Relaxed structures from a DFT study of the reaction H2* → 2 H* on Mo(110) precovered with 1.7 acac per nm²

They can include metastable forms and reference structures, such as a clean host or a free molecule. Learned potentials proposed many of the starting structures, and made any amorphous part.

A slab (C15H21Mo100O6), relaxed in rev-vdW-DF2 with the first 50 atoms held:
142
Lattice="13.6343 0 0 -4.5448 12.8545 0 0 0 25" pbc="T T F"
Mo 0 0 6
Mo 2.727 0 6
Mo 5.454 0 6
Mo 8.181 0 6
Mo 10.907 0 6
Mo -0.909 2.571 6
Mo 1.818 2.571 6
Mo 4.545 2.571 6
Mo 7.272 2.571 6
Mo 9.998 2.571 6
Mo -1.818 5.142 6
Mo 0.909 5.142 6
Mo 3.636 5.142 6
Mo 6.363 5.142 6
Mo 9.089 5.142 6
Mo -2.727 7.713 6
Mo 0 7.713 6
Mo 2.727 7.713 6
Mo 5.454 7.713 6
Mo 8.181 7.713 6
Mo -3.636 10.284 6
Mo -0.909 10.284 6
Mo 1.818 10.284 6
Mo 4.545 10.284 6
Mo 7.272 10.284 6
Mo 0.909 1.286 8.226
Mo 3.636 1.286 8.226
Mo 6.363 1.286 8.226
Mo 9.089 1.286 8.226
Mo 11.816 1.286 8.226
Mo 0 3.856 8.226
Mo 2.727 3.856 8.226
Mo 5.454 3.856 8.226
Mo 8.181 3.856 8.226
Mo 10.907 3.856 8.226
Mo -0.909 6.427 8.226
Mo 1.818 6.427 8.226
Mo 4.545 6.427 8.226
Mo 7.272 6.427 8.226
Mo 9.999 6.427 8.226
Mo -1.818 8.998 8.226
Mo 0.909 8.998 8.226
Mo 3.636 8.998 8.226
Mo 6.363 8.998 8.226
Mo 9.089 8.998 8.226
Mo -2.727 11.569 8.226
Mo 0 11.569 8.226
Mo 2.727 11.569 8.226
Mo 5.454 11.569 8.226
Mo 8.181 11.569 8.226
Mo 8.205 0.023 10.417
Mo 10.909 0.02 10.43
Mo 1.8 2.562 10.443
Mo 4.515 2.563 10.441
Mo 7.258 2.583 10.448
Mo 10.005 2.575 10.438
Mo -0.002 7.743 10.42
Mo 2.715 7.7 10.427
Mo 5.468 7.744 10.422
Mo 8.196 7.728 10.43
Mo 0.913 12.847 10.448
Mo 12.72 2.575 10.47
Mo 0.904 5.127 10.454
Mo 3.648 5.116 10.467
Mo 6.354 5.135 10.477
Mo 9.078 5.132 10.465
Mo 11.794 5.144 10.494
Mo 10.911 7.695 10.482
Mo -3.622 10.266 10.476
Mo -0.896 10.28 10.454
Mo 1.834 10.273 10.499
Mo 4.53 10.288 10.501
Mo 7.253 10.313 10.46
Mo -1.829 12.846 10.454
Mo 9.085 12.849 10.46
Mo 9.096 1.324 12.547
Mo 1.778 6.429 12.54
Mo 0.919 1.303 12.596
Mo 3.62 1.27 12.564
Mo 6.324 1.257 12.562
Mo 11.816 1.294 12.579
Mo 0.065 3.817 12.618
Mo 8.18 3.791 12.601
Mo -0.77 6.428 12.644
Mo 4.496 6.482 12.604
Mo 6.409 8.96 12.605
Mo 9.02 9.041 12.595
Mo -2.747 11.577 12.602
Mo -0.067 11.58 12.598
Mo 8.204 11.587 12.595
Mo 5.461 3.736 12.715
Mo 2.735 3.884 12.681
Mo 10.939 3.896 12.655
Mo 7.227 6.445 12.66
Mo 9.93 6.404 12.696
Mo 3.643 8.877 12.71
Mo -1.785 8.958 12.738
Mo 0.918 9.083 12.652
Mo 5.419 11.612 12.697
Mo 2.707 11.693 12.663
O 10.054 8.001 14.112
O 6.91 4.218 14.22
O 5.119 9.315 14.226
O 4.137 4.349 14.26
O 10.849 5.346 14.292
O 2.348 9.408 14.293
C 6.947 5.556 14.695
C 4.31 5.688 14.673
C -1.54 5.875 14.691
C 5.161 10.658 14.692
C 2.511 10.761 14.675
C 5.651 6.212 14.777
C -2.384 8.38 14.772
C 3.855 11.302 14.799
C -1.407 7.305 14.859
H -0.678 3.953 15.233
H 2.246 5.958 15.234
H 5.682 7.178 15.291
H 0.45 10.994 15.291
H -0.511 7.588 15.42
H 3.878 12.235 15.37
H 8.885 5.314 15.622
C 3.254 6.162 15.639
H -3.232 10.158 15.638
H 7.125 10.449 15.554
C -0.813 4.968 15.656
C 1.466 11.21 15.67
C 7.904 5.754 15.847
H 3.34 7.244 15.814
C 6.134 10.84 15.833
H 0.175 5.368 15.915
C -2.594 9.312 15.934
H 1.536 12.289 15.863
H 8.047 6.829 16.037
H 6.242 11.905 16.079
H -1.629 9.711 16.275
H -1.406 4.857 16.584
H 3.345 5.627 16.604
H 1.594 10.666 16.627
H 5.782 10.304 16.736
H 7.502 5.286 16.764
H -3.071 8.783 16.781
